InP (F-43m) with Ca on 6.25% of the In sites (1.2×10²¹ cm⁻³), periodic array of neutral dopants, at the undoped r2SCAN+rVV10 lattice, no spin-orbit coupling | HSE06 on r2SCAN geometries (remark: not checked against measurements) | carrier group velocity at the Fermi surface divided by that of the pristine host band, corrected for the array's zone folding: 0.77 | Fermi-surface spectral weight of the unfolded band: 82 % | Ca-derived fraction of the band at the Fermi level EF: 3.1 % | site-projected band weight at the Fermi surface (replaced atom, before doping): 1.6 %
cubic SrTiO3 (Pm-3m) with Ge on 12.5% of the Ti sites (2.1×10²¹ cm⁻³), periodic array of neutral dopants, at the undoped r2SCAN lattice, no spin-orbit coupling | LAK on r2SCAN geometries (remark: not checked against measurements) | conduction band velocity normalized to the undoped band's at the level one electron per dopant would reach (corrected for the dopant array's band folding): 0.96 | retained spectral weight (unfolded conduction band, at the level for 1 electron/dopant): 87 % | fraction of conduction-band weight on germanium at the level one electron per dopant would fill to: 0.1 % | projected weight of the undoped conduction band on the atom to be replaced, at the level one electron per dopant would reach: 12 %
HfS2:Cl (space group P-3m1) with Cl substituting 5.56% of S, [Cl_S] = 1.7×10²¹ cm⁻³, layered bulk, neutral dopants in a periodic supercell, undoped r2SCAN+rVV10 lattice parameters, without SOC | LAK on r2SCAN+rVV10 geometries (remark: not checked against measurements) | carrier group velocity at the Fermi surface divided by that of the pristine host band, corrected for the array's zone folding: 0.93 | Fermi-surface spectral weight of the unfolded band: 96 % | Cl-derived fraction of the band at the Fermi level EF: 0.8 % | site-projected band weight at the Fermi surface (replaced atom, before doping): 1.4 %
InAs (F-43m) with a substitutional nitrogen concentration of 1.1×10²¹ cm⁻³ (6.25% of the arsenic sublattice), ordered doping with neutral centers, lattice parameters constrained to undoped r2SCAN+rVV10 values, excluding spin-orbit coupling | TASK on r2SCAN geometries (remark: not checked against measurements) | conduction band velocity normalized to the undoped band's at the level one electron per dopant would reach (corrected for the dopant array's band folding): 1.06 | retained spectral weight (unfolded conduction band, at the level for 1 electron/dopant): 62 % | fraction of conduction-band weight on nitrogen at the level one electron per dopant would fill to: 8.0 % | projected weight of the undoped conduction band on the atom to be replaced, at the level one electron per dopant would reach: 3.4 %
HfS2:Ta (space group P-3m1) with Ta substituting 11.1% of Hf, [Ta_Hf] = 1.7×10²¹ cm⁻³, layered bulk, neutral dopants in a periodic supercell, undoped r2SCAN+rVV10 lattice parameters, without SOC | TASK on r2SCAN+rVV10 geometries (remark: not checked against measurements; its carriers are neither clearly free nor bound) | conduction band velocity normalized to the undoped band's at the level one electron per dopant would reach (corrected for the dopant array's band folding): 0.99 | retained spectral weight (unfolded conduction band, at the level for 1 electron/dopant): 75 % | fraction of conduction-band weight on tantalum at the level one electron per dopant would fill to: 35 % | projected weight of the undoped conduction band on the atom to be replaced, at the level one electron per dopant would reach: 8.4 %
bulk AlP (F-43m) in which 1.56% of the phosphorus sites are occupied by tellurium (impurity density 3.8×10²⁰ cm⁻³), periodically repeated neutral dopants, lattice constants fixed at the undoped r2SCAN values, no SOC | HSE06 on r2SCAN geometries (remark: not checked against measurements) | carrier group velocity at the Fermi surface divided by that of the pristine host band, corrected for the array's zone folding: 1.02 | Fermi-surface spectral weight of the unfolded band: 93 % | Te-derived fraction of the band at the Fermi level EF: 1.8 % | site-projected band weight at the Fermi surface (replaced atom, before doping): 0.7 %
GaSb (F-43m) with Sc on 3.12% of the Ga sites (5.5×10²⁰ cm⁻³), periodic array of neutral dopants, at the undoped r2SCAN+rVV10 lattice, no spin-orbit coupling | TASK on r2SCAN geometries (remark: not checked against measurements) | conduction band velocity normalized to the undoped band's at the level one electron per dopant would reach (corrected for the dopant array's band folding): 0.88 | retained spectral weight (unfolded conduction band, at the level for 1 electron/dopant): 80 % | fraction of conduction-band weight on scandium at the level one electron per dopant would fill to: 7.3 % | projected weight of the undoped conduction band on the atom to be replaced, at the level one electron per dopant would reach: 1.5 %
hexagonal ZnO (P63mc) in which Ca substitutes for 1.39% of the Zn (dopant concentration 5.9×10²⁰ cm⁻³), periodically repeated neutral dopants, lattice constants fixed at the undoped r2SCAN values, no SOC | r2SCAN (remark: not checked against measurements) | conduction band velocity normalized to the undoped band's at the level one electron per dopant would reach (corrected for the dopant array's band folding): 1 | retained spectral weight (unfolded conduction band, at the level for 1 electron/dopant): 98 % | fraction of conduction-band weight on calcium at the level one electron per dopant would fill to: 0.2 % | projected weight of the undoped conduction band on the atom to be replaced, at the level one electron per dopant would reach: 0.6 %
bulk AlP (F-43m) in which 1.56% of the aluminum sites are occupied by zinc (impurity density 3.8×10²⁰ cm⁻³), periodically repeated neutral dopants, lattice constants fixed at the undoped r2SCAN values, no SOC | r2SCAN (remark: not checked against measurements) | carrier group velocity at the Fermi surface divided by that of the pristine host band, corrected for the array's zone folding: 0.89 | Fermi-surface spectral weight of the unfolded band: 76 % | Zn-derived fraction of the band at the Fermi level EF: 4.2 % | site-projected band weight at the Fermi surface (replaced atom, before doping): 0.2 %
In2O3 in the Ia-3 structure with 1.56% substitution of In by Ta (4.8×10²⁰ cm⁻³), charge-neutral periodic doping, site bonded to 6 oxygen atoms, cell fixed to the undoped r2SCAN lattice, dopant site symmetry 2, no spin-orbit interaction | LAK on r2SCAN geometries (remark: not checked against measurements; another form is close in energy, and other methods may prefer it) | carrier group velocity at the Fermi surface divided by that of the pristine host band, corrected for the array's zone folding: 0.99 | Fermi-surface spectral weight of the unfolded band: 98 % | Ta-derived fraction of the band at the Fermi level EF: 0.4 % | site-projected band weight at the Fermi surface (replaced atom, before doping): 0.9 %
α-Ga2O3 (R-3c) with a 3.12% Sn fraction on the Ga sublattice (1.3×10²¹ cm⁻³), periodically repeated neutral dopants, lattice constants fixed at the undoped r2SCAN values, no SOC | r2SCAN (remark: not checked against measurements) | carrier group velocity at the Fermi surface divided by that of the pristine host band, corrected for the array's zone folding: 0.99 | Fermi-surface spectral weight of the unfolded band: 93 % | Sn-derived fraction of the band at the Fermi level EF: 6.5 % | site-projected band weight at the Fermi surface (replaced atom, before doping): 1.6 %
AlP (F-43m) with Cd on 6.25% of the Al sites (1.5×10²¹ cm⁻³), periodic array of neutral dopants, at the undoped r2SCAN lattice, no spin-orbit coupling | LAK on r2SCAN geometries (remark: not checked against measurements; the mass is rough, as the band is strongly mixed) | carrier group velocity at the Fermi surface divided by that of the pristine host band, corrected for the array's zone folding: 0.93